Calculated properties

| formula | symmetry | system | theory | remark | result |
|---|---|---|---|---|---|
| rocksalt magnesia | - | fluorine–hydrogen defect pair (F(O)–H(i)), q = +1, S = 1/2, approximately C_3v symmetry | DD-PBE0 on HSE06 geometries | this charge is never the stable one | spin population summed over all F atoms 0.05 electrons; spin population summed over all H atoms 0.53 electrons; spin population summed over all Mg atoms 0.02 electrons; spin population summed over all O atoms 0.40 electrons |
| ruthenium(0001) carrying a quarter monolayer of oxygen in hcp hollows, (2×2) | - | band of the antisymmetric deformation of CH3 bonded to Si (mixed with the antisymmetric deformation of CH3 bonded to N; umbrella of CH3 bonded to N; 7 modes per cell) at the reacting site after the step SiMe3(NMe2) → SiMe3* + NMe2*, cell area 1.0 nm² | r2SCAN+rVV10 | such values missed their lab check in r2SCAN+rVV10; the product may have lower forms | ω_harm (lowest mode of the band) 1423 cm-1; position of the band's highest-lying mode in the harmonic approximation 1445 cm-1 |
| the aqueous oxidation of the Si-Si bond of Si(SiH3)2F-SiH3 (a cluster model of silicon) by H2SO5 | - | 3 further explicit waters, etchant at 1 mol/L, its parts already together, multistep oxidation | PBE0-D3(BJ)/SMD//B3LYP-D4 | this method missed its lab check | activation free energy at 25 °C (largest rise from the reactants or any earlier minimum) 98.4 kJ/mol; log10(k_Eyring/s⁻¹) per bond at 25 °C with 1 mol/L pre-associated etchant -4.5 |
| the product complex of the gas-phase ligand exchange RhCl(PF3)2 + SiH(CH3)3 → RhH(PF3)2 + SiCl(CH3)3 | - | singlet | ωB97X-D3(BJ) | - | Si-Cl bond distance (bond that forms during the reaction) 2.13 Å; Mayer bond index of the Si-Cl bond that the reaction creates 0.86 |
| a shorted capacitor of polar (Pca21) Hf0.5Zr0.5O2 (001) between Ti-ended TiN(111) electrodes | - | 8 cation planes thick, ordered alloy, at -1% biaxial strain, rock-salt TiN strained to fit the film, abrupt single-domain model, polarization counted from cubic fluorite | spin-polarized r2SCAN+rVV10 on geometries relaxed without spin | the same calculation in r2SCAN+rVV10 missed its lab check; includes any change in the interface's bonding | change in electron barrier height on polarisation reversal (pointing away from the electrode minus towards it) -0.03 eV |
| an O vacancy near the interface of HfO2/SiO2 on Si0.5Ge0.5(001) strained to Si | - | 0.3 Å into the Si0.5Ge0.5 from interface 1, the upper (001) face of Si0.5Ge0.5 against SiO2, total charge 0, reaction: Si-Si + HF → Si-F + H-Si | HSE06 | one path at one site in one model; an end point may not be fully relaxed; not checked against measurements | energy of the final state relative to the initial state -0.68 eV |
| wurtzite aluminium nitride | P63mc, #186 | calcium–silicon defect pair (Ca(Al)–Si(Al)), charge +1, spin 1/2, about C1 symmetry, nucleus: N with 4 Al at 1.86 to 1.90 Å, 2.79 Å from the atom with the most spin | PBEsol on HSE06 geometries | - | ¹⁴N isotropic hyperfine coupling constant 2.00 MHz; ¹⁴N anisotropic hyperfine constant b (A∥ = a + 2b) 3.48 MHz; ¹⁴N NQCC 0.11 MHz; Voronoi atomic spin population ρ 0.065 electrons |
| diffusion of the pair of substitutional Cl and a vacancy on N sites along the (11-21) twin boundary in WC-type TaN | - | - | r²SCAN | not checked against measurements; not relaxed in its magnetic state | defect formation energy at the boundary minus that of the same defect in bulk TaN -4.10 eV |
| α-Al2O3 | R-3c | La on Al's site, net spin 1 μB at charge +1 and 0 μB at charge 0 | HSE06 + one-dimensional multiphonon theory | the carrier changes its orbital on the way; from an extrapolated curve; near or past the s-wave limit, so it only shows fast capture; such values missed their lab check badly, and real capture can be far faster | direct multiphonon hole capture cross-section at 300 K, charge state 0 3.3e-14 cm²; direct multiphonon hole capture cross-section at 150 K, charge state 0 4.9e-14 cm²; direct multiphonon hole capture cross-section at 450 K, charge state 0 2.5e-14 cm²; nonradiative hole capture coefficient at 300 K, direct multiphonon emission, for a centre initially in charge state 0 2.6e-07 cm³/s; Ea(σp) near 300 K, q = 0 before capture -0.02 eV |
| gas-phase protolysis Rh(acac)(cod) + (CH3)3CNH2 → Rh((CH3)3CNH)(cod) + Hacac | - | Hacac: acetylacetone (enol), acac: acetylacetonate, cod: 1,5-cyclooctadiene | ωB97M-V//ωB97X-D3(BJ) | this method missed its lab check on transition metals' reaction enthalpies | molar reaction enthalpy ΔrH at T = 298 K 156.1 kJ/mol; reaction Gibbs energy ΔrG at 100 °C and 1 bar 151.3 kJ/mol; reaction Gibbs energy ΔrG at 200 °C and 1 bar 150.2 kJ/mol; reaction Gibbs energy ΔrG at 300 °C and 1 bar 149.2 kJ/mol; reaction Gibbs energy ΔrG at 400 °C and 1 bar 148.2 kJ/mol |
| tetragonal SrTiO3(001) with SrO termination, initially bare, after exchange of 7.4 O/nm², each for 2 F | - | 1.21 nm² surface cell | r2SCAN+rVV10 | a rebuilt layer, which a real surface needn't reach | mean QTAIM (Bader) atomic charge in the starting surface, surface Sr subsequently bonded to 6 added F 1.61 e; post-modification mean Bader charge of surface Sr bound to 6 added F 1.72 e; avg. Sr-O back bond length, surface before modification, intact bonds, surface Sr with 6 added F 2.636 Å; ⟨d(Sr–O)⟩ of the intact back bonds after modification for surface Sr bonded to 6 of the added F atoms 2.962 Å |
| Zr2Al2O7 in the amorphous state | - | one Kr atom, at rest in the lowest-energy site of one cell, centered 1.96 Å from the nearest atom of the pristine glass, shortest contact Kr–O 2.68 Å | r2SCAN+rVV10 | a learned potential made the glass; bonds of the glass change | ω_harm of the guest (highest mode, fixed host) 160 cm-1; guest harm. vib. freq. (2nd highest, glass fixed) 130 cm-1; 3rd largest harmonic wavenumber of the guest species with the host immobilized 120 cm-1 |
| heavily doped Ge (Fd-3m) with O substituting for 0.781% of the host atoms (3.4×10²⁰ cm⁻³) | - | periodic array of neutral dopants, at the undoped r2SCAN lattice, site symmetry mm2, no spin-orbit coupling, conduction band edge taken at L | LAK on r2SCAN geometries | not checked against measurements; another form is close in energy, and other methods may prefer it; its carriers are neither clearly free nor bound | calculated mean in-gap impurity-band position ⟨EIB⟩ − E_VBM 0.32 eV; calculated lower edge of the in-gap impurity band relative to the VBM 0.10 eV; calculated top of the impurity band in the band gap, measured from the valence band maximum 0.56 eV; occupancy of the in-gap impurity band 1 %; degree of localisation on O of the impurity band in the gap 3 %; contribution from the neighbours of O to the impurity band in the band gap 39 % |
| Ta(CH3)3Cl2 + N2H4 → Ta(NH2NH)(CH3)3Cl + HCl (gas-phase protonolysis) | - | - | ωB97X-D3(BJ) | - | reaction entropy change ΔS at 298 K and a pressure of 1 bar -32.2 J/(mol K); reaction zero-point energy change ΔE_ZPE -7.5 kJ/mol |
| hydroxylated α-quartz SiO2(0001) (9.7 geminal OH/nm²) | - | surface O atom (bonded to Si, and to Al of the adsorbate; level with the adsorbate-free surface's top heavy atom) beside reacted Al(NMe2)3 (turned into C6H20AlN3 (with H2 from the slab, on O)), coverage 0.70 × 10¹⁴ cm⁻² | r2SCAN on r2SCAN+rVV10 geometries | other products may be lower | ground-state QTAIM charge of O -1.62 e; O Bader charge (core-hole state, incl. hole charge) -0.89 e |
| divanadium nitride | P-31m, #162 | tin diffusion by exchange with a vacancy, substituting for V, as a complex with a vacant V site | r²SCAN | not checked against measurements; activation energies built on it missed their lab check | migration energy along [001] 3.60 eV; upper-bound activation energy for migration in three dimensions 3.61 eV; E_saddle,max (solute hops) − E_min (solute–vacancy pair) 3.52 eV |
| m-hafnium dioxide | - | barium–tin defect pair (Ba(Hf)–Sn(Hf)), minimum-energy configuration at every charge state | HSE06 | the supercell may bias an open shell's anisotropy; not checked against measurements | ΔEf (q = -1, EF = E_VBM) at a hydrostatic volume change ΔV/V0 = -1.5% 374 meV; ΔEf (q = -1, EF = E_VBM) at a hydrostatic volume change ΔV/V0 = +1.5% -388 meV; change in defect formation energy at -2% biaxial strain in the (001) plane for charge state -1, with the Fermi level at the VBM 692 meV; change in defect formation energy at +2% biaxial strain in the (001) plane for charge state -1, with the Fermi level at the VBM -665 meV; ΔEf (q = -1, EF = E_VBM) at -1% strain under uniaxial stress along [100] 118 meV; ΔEf (q = -1, EF = E_VBM) at +1% strain under uniaxial stress along [100] -134 meV |
| (100)-oriented CaO with a clean surface | - | reaction Ca(OCH3)2* + 2 H* (on O) → Ca vacancy holding 2 H + Ca(OCH3)2(g) at a top Ca atom (originally bonded to 5 O), 1.37 nm² surface cell | r2SCAN+rVV10 | not checked against measurements | energy change on desorption of the etch product 4.27 eV |
| a single Re adatom on Rh(111) | - | - | transition-state theory on RPBE with PBEsol's prefactor | the same calculation in r2SCAN+rVV10 missed its lab check on barriers | hop frequency per pathway in the easiest direction at 25 °C 95000 s⁻¹; hop frequency per pathway in the easiest direction at 100 °C 3.1e+06 s⁻¹; hop frequency per pathway in the easiest direction at 250 °C 1.6e+08 s⁻¹; hop frequency per pathway in the easiest direction at 400 °C 1.5e+09 s⁻¹ |
| clean InN(000-1) surface with indium adatoms in a (2×2) arrangement | - | reaction H2O(g) → OH* + H* (dissociative adsorption; OH goes to the In adatom and H to the N rest atom) at an adatom and the nearest rest atom (bare In and bare N), 1.30 nm² surface cell | r2SCAN+rVV10 | this method missed its lab check on barriers; no saddle was found | forward barrier from the beginning of the reaction path 0.00 eV |
| polar orthorhombic (Pca21) ZrO2 with La on 3.12% of the cation sites and V on 3.12% of the cation sites | - | stress-free, one quasi-random Zr30LaVO64 cell | r2SCAN+rVV10 | - | Bader charge of La (average) 2.15 e; Bader charge of Zr (average) 2.69 e; Bader charge of V (average) 2.36 e; Bader charge of O (average) -1.33 e |
| single He atom inserted into amorphous WSi2 | - | averaged over structural models | r2SCAN on a learned potential's geometries | a learned potential made the glass; too high, as those sites weren't relaxed in DFT | median ΔE_site of the other sites above the global-minimum site 2.48 eV |
| AlAs (F-43m) with 6.25% of the Al atoms replaced by Si (1.4×10²¹ cm⁻³) | - | without spin-orbit coupling, periodic arrangement of neutral dopant atoms, undoped bulk r2SCAN cell dimensions | TASK on r2SCAN geometries | not checked against measurements; the Fermi level is uncertain | EF − EC 0.428 eV |
| solid Tb(thd)3(C7H10N2) (C7H10N2 has SMILES CN(C)c1ccncc1) | - | crystal of discrete molecules, P21, 2 f.u. per primitive cell | r2SCAN+rVV10//rev-vdW-DF2 | the same calculation in rev-vdW-DF2 missed its lab check on differences between like compounds | ΔE_sub (static, no vibrations) 222.8 kJ/mol; sublimation enthalpy at 298 K from the static energy with a −2RT correction 217.9 kJ/mol |
| polar orthorhombic (Pca21) Hf0.25Zr0.75O2 with Ga on 6.25% of the cation sites and compensating vacancies on 1.56% of the O sites | - | zero pressure, one Zr23Hf7Ga2O63 SQS | HSE06 | not checked against measurements | Hill-averaged bulk modulus 193 GPa; G_VRH 91 GPa |
| low-density non-crystalline InGaZnO4 (mass density 5.53 g/cm³) | - | O atom (bonded to 1 Ga and 2 Zn; 2.76 Å from the defect) at two interstitial H from a split H2 (charge 0; as one H on metal and a hydroxyl; the metals nearest to either H are Zn at 1.7 Å, Zn at 1.7 Å, Zn at 2.3 Å, Ga at 2.4 Å and Ga at 2.6 Å) | LAK on r2SCAN geometries | such values missed their lab check; a learned potential made the glass | ¹⁷O quadrupolar coupling constant C_Q 4.45 MHz |
| amorphous In-Ga oxide (In:Ga = 1:2) | - | In atom (bonded to 6 O; 2.46 Å from the defect) (the lower in coupling of 2 such) at interstitial H (charge +1; as a hydroxyl; nearest metals In at 2.5 Å, In at 2.5 Å, In at 2.7 Å, Ga at 2.7 Å and Ga at 2.7 Å) | LAK on r2SCAN geometries | such values missed their lab check, which had only other elements; a learned potential made the glass; the sign means little, as η is near 1 | ¹¹⁵In C_Q -195 MHz |
| N-vacancy defect near the interface between Si3N4 and Si(001) | - | at a depth of 2.3 Å in amorphous Si3N4 from interface 2, 3-fold coordinated by Si | r²SCAN | one site in one model; includes a wider rearrangement of the stack; the carrier is trapped on other atoms nearby; its rebonding leaves an atom further out short of a bond; the same calculation in HSE06 missed its lab check | defect effective U parameter centered on charge state 0 0.21 eV |
| clean (100)-oriented TiN surface | - | adsorbed atomic S, coverage 0.86 × 10¹⁴ cm⁻² | r2SCAN on r2SCAN+rVV10 geometries | a bond of the surface opens | electron work function (EWF) with adsorbate 3.94 eV |
| ScAl | Pm-3m, #221 | unsupported 0.68-nm-thick nanosheet with (111) faces, made, 7 atomic planes, both outermost planes Al, [1-21] transport at 300 K | PBEsol on rescaled r2SCAN geometries | not checked against measurements | ballistic conductance per unit width at E − EF = -0.2 eV 5.22 G₀/nm; ballistic conductance per unit width at E − EF = -0.1 eV 3.72 G₀/nm; ballistic conductance per unit width at E − EF = +0.1 eV 3.35 G₀/nm; ballistic conductance per unit width at E − EF = +0.2 eV 2.61 G₀/nm |
| WS2 | - | recoiling S atom, 2H polytype, bonded to 3 W, 150-atom cell at 0 K, at r2SCAN+rVV10's lattice, kicked about 3° off [10-10], 65° from pointing at a bonded neighbour, on a line that passes 1.4 Å from the W atom 3.7 Å ahead | r2SCAN molecular dynamics | not checked against measurements | E_stored (relaxed defects, E_PKA = 24.8 eV) 6.57 eV |
| cubic Y2O3 | Ia-3 | Hf on Y's site next to Hf on Y's site, charge -1, spin 1/2, on the Y site with 6 O at a mean 2.28 Å and the Y site with 6 O at a mean 2.28 Å, about C1 symmetry, nucleus: O with 4 Y at 2.23 to 2.27 Å, 4.42 Å from the atom with the most spin | DD-PBE0 on HSE06 geometries | - | isotropic hyperfine parameter a for ¹⁷O -14.0 MHz; anisotropic ¹⁷O hyperfine coupling constant b (A∥ = a + 2b) -3.32 MHz; ¹⁷O quadrupolar coupling constant CQ -0.92 MHz; Voronoi atomic spin population ρ 0.063 electrons |